{"compound": "ZnCo2Se4", "space_group": "Fd-3m", "method": "DFT-HSE06", "calculated least direct gap [eV]": 1.82}
{"compound": "Si11As7", "space_group": "P2/m", "method": "DFT-HSE06", "calculated least direct gap [eV]": 1.50}